First-principles data

Calculations on Sn_Au^× (site 3 of 4) in SnAg2Au9 [P4/mmm] (relative to the pure elements, supercell of 24 atoms) with r2SCAN (remark: doubtful) yield an energy of formation of 0.0 eV.
Calculations on a neutral Ga vacancy (site 3 of 8) in Ga8TeSe6S [P3m1] (48-atom cell, from the pure elements) with r²SCAN+D3(BJ) yield an energy of formation of 1.5 eV.
With PBEsol, we obtain for v_Pt^× in PtRh5 [P-62m] (36-atom simulation cell, Rh-rich chemical potentials) an energy of formation of 2.0 eV.
With LAK, we obtain for v_W^× (next to 6 C) in WTaCN [P-6m2] (relative to the pure elements, supercell of 32 atoms) (remark: doubtful: it includes the strain energy of another functional's geometry) an energy of formation of 6.0 eV.
With r2SCAN, we obtain for Se_i^× in Ti4ZrSe10 [P-3m1] (relative to the pure elements, supercell of 45 atoms) (remark: doubtful: it includes the strain energy of another functional's geometry) an energy of formation of 2.0 eV.
Calculations on v_K^× (site 2 of 2) in InNaK2Br4 [P2/m] (relative to the pure elements, supercell of 32 atoms) with LDA (remark: doubtful: it includes the strain energy of another functional's geometry) yield an energy of formation of 3.8 eV.
Calculations on Sb_i^× in NiFeSb6 [C2/m] (relative to the pure elements, supercell of 32 atoms) with LAK (remark: doubtful: it includes the strain energy of another functional's geometry) yield an energy of formation of 2.6 eV.
Calculations on v_I^× (site 2 of 5) in Hg3Cs2I8 [Cm] (relative to the pure elements, supercell of 26 atoms) with PBEsol yield an energy of formation of 1.9 eV.
Calculations on In_i^× in GaInHf4 [P4/mcc] (relative to the pure elements, supercell of 24 atoms) with r²SCAN+SOC (remark: doubtful: it includes the strain energy of another functional's geometry) yield an energy of formation of 3.3 eV.
Calculations on S_Se^× in Y8NSe3S3 [R-3m] (relative to the pure elements, supercell of 30 atoms) with PBEsol yield an energy of formation of -0.6 eV.
With optB88-vdW, we obtain for Te_i^× in MoWS2Te2 [P-3m1] (relative to the pure elements, supercell of 48 atoms) (remark: doubtful: it includes the strain energy of another functional's geometry) an energy of formation of 2.8 eV.
Calculations on Al_Nb^× in AlWNbC [P-3m1] (relative to the pure elements, supercell of 32 atoms) with HSE06 (remark: doubtful: it includes the strain energy of another functional's geometry) yield an energy of formation of 1.8 eV.
With HSE06, we obtain for a neutral Ta vacancy (8-fold site) in Ta5Si3N [P63/mcm] (36-atom cell, from the pure elements) (remark: doubtful: it includes the strain energy of another functional's geometry) an energy of formation of 1.6 eV.
Calculations on Se_Te^× (next to 3 Cd and 1 Zn) in ZnCd3SeTe3 [Pm] (relative to the pure elements, supercell of 32 atoms) with HSE06 (remark: doubtful: it includes the strain energy of another functional's geometry) yield an energy of formation of -0.4 eV.
With LDA, we obtain for a neutral S vacancy (site 1 of 5) in Pb3Cd3S5Se [P1] (24-atom cell, from the pure elements) (remark: doubtful: it includes the strain energy of another functional's geometry) an energy of formation of 2.6 eV.
Calculations on v_Mo^× (8-fold site) in IrMo3Ta4 [Pmmm] (relative to the pure elements, supercell of 32 atoms) with HSE06 (remark: doubtful: it includes the strain energy of another functional's geometry) yield an energy of formation of 3.6 eV.
Calculations on Si_i^× in Ge3Si [I-42d] (64-atom simulation cell, Ge-rich chemical potentials) with r2SCAN (remark: doubtful) yield an energy of formation of 4.5 eV.
Calculations on a neutral H vacancy (site 1 of 2) in Li2H4O2BrI [Pmm2] (40-atom cell, from the pure elements) with LAK (remark: doubtful: it includes the strain energy of another functional's geometry) yield an energy of formation of 2.2 eV.
Calculations on N_i^× in VTi6Sb2 [P-62m] (relative to the pure elements, supercell of 27 atoms) with LDA (remark: doubtful: it includes the strain energy of another functional's geometry) yield an energy of formation of -3.7 eV.
Calculations on Rb_i^× in NaRbTeBr6 [P312] (relative to the pure elements, supercell of 27 atoms) with WC (remark: doubtful: it includes the strain energy of another functional's geometry) yield an energy of formation of -1.6 eV.
Calculations on v_Ti^× (site 2 of 3) in Pt4Ti3ZrSi4 [Pm] (relative to the pure elements, supercell of 24 atoms) with rMS-RPBEl (remark: doubtful: it includes the strain energy of another functional's geometry) yield an energy of formation of 3.3 eV.
With PET-OMat-S (machine-learned potential), we obtain for B_i^× in Al2CoHf [P4/mmm] (relative to the pure elements, supercell of 32 atoms) an energy of formation of 0.5 eV.
With r2SCAN, we obtain for a neutral Cu-on-Ga antisite (5-fold site) in Y2Pd4CuGa3 [P-4m2] (40-atom cell, from the pure elements) an energy of formation of 1.2 eV.
Calculations on Zn_Ag^× (site 1 of 7) in ZnAg14Au [Amm2] (relative to the pure elements, supercell of 32 atoms) with r2SCAN yield an energy of formation of 0.0 eV.
Calculations on v_W^× (next to 4 Ta and 4 W) in MoW2Ta [Pmmm] (relative to the pure elements, supercell of 32 atoms) with LAK (remark: doubtful: it includes the strain energy of another functional's geometry) yield an energy of formation of 3.8 eV.
With HSE06, we obtain for a neutral Ir-on-Pt antisite (site 2 of 2) in La8IrPt5 [I-4] (28-atom cell, from the pure elements) (remark: doubtful: it includes the strain energy of another functional's geometry) an energy of formation of 0.7 eV.
Calculations on Zn_Ga^× in AlGa3Zn3 [R-3] (relative to the pure elements, supercell of 28 atoms) with r2SCAN yield an energy of formation of 0.0 eV.
With MACE-MPA-0 (machine-learned potential), we obtain for a neutral O interstitial in HfIrRh2 [P4/mmm] (32-atom cell, from the pure elements) an energy of formation of -0.4 eV.
With PET-OMat-S (machine-learned potential), we obtain for v_Al^× (site 1 of 2) in Al4La3Si6 [P-3m1] (relative to the pure elements, supercell of 52 atoms) an energy of formation of 1.6 eV.
Calculations on a neutral Mg-on-Zn antisite in Ba3Mg4Zn4 [I-42m] (33-atom cell, from the pure elements) with rev-vdW-DF2 (remark: doubtful: it includes the strain energy of another functional's geometry) yield an energy of formation of 0.4 eV.
Calculations on Zn_Te^× (site 4 of 5) in Zn3Cd2Te5 [R3m] (relative to the pure elements, supercell of 40 atoms) with OFR2 (remark: doubtful: it includes the strain energy of another functional's geometry) yield an energy of formation of 3.3 eV.
Calculations on v_Zr^× in Mo3WZr2 [R-3m] (relative to the pure elements, supercell of 24 atoms) with vdW-DF3-opt1 (remark: doubtful: it includes the strain energy of another functional's geometry) yield an energy of formation of 5.8 eV.